DFT results

transition state of the gas-phase silylation Co(EtCp)2 + SiH4 → Co(EtCp)(SiH3) + EtCpH, quartet path; EtCpH: 1-ethylcyclopentadiene by ωB97X-D3(BJ) => H-C distance (forming bond) 1.44 Å, H-C Mayer bond order (forming bond) 0.42
gas-phase TS connecting AlH(CH3)2 + (CH3)3CNH2 with AlH((CH3)3CNH)(CH3) + CH4 by protolysis, S = 0 pathway by ωB97X-D3(BJ) => H-C distance (forming bond) 1.42 Å, H-C Mayer bond order (forming bond) 0.46